First-principles data

formula, space group, method, result
NiRuZnSn, F-43m, r²SCAN, mean Bader basin volume (Ni) 12.6 Å³; mean Bader basin volume (Ru) 17.4 Å³; mean Bader basin volume (Zn) 11.4 Å³; mean Bader basin volume (Sn) 15.6 Å³
Sc2Mg2AgAu2Zn, P-4m2, r²SCAN, absorption of a small sphere in water (400 to 700 nm) 28 μm²/μm³; absorption of a small sphere in water (700 to 1350 nm) 4.7 μm²/μm³
Ba4Ni3CoS8, Amm2, r²SCAN, "electrons per atom (filled shells, Ba 5p) 6.0; band centre from the Fermi level (filled shells, Ba 5p) -12.92 eV; electrons per atom (filled shells, Ni 3d) 8.6; band centre from the Fermi level (filled shells, Ni 3d) -2.58 eV; electrons per atom (filled shells, Co 3d) 7.5; band centre from the Fermi level (filled shells, Co 3d) -2.79 eV"
YVRh2Sb2, Pmn21, r²SCAN, electron density of states mass 3.1 m_e; effective density of conduction states at 300 K 1.4e+20 per cm³; distance to the next conduction band 0.00 eV; hole mass 1.1 m_e; hole density of states mass 2.0 m_e; effective density of valence states at 300 K 6.8e+19 per cm³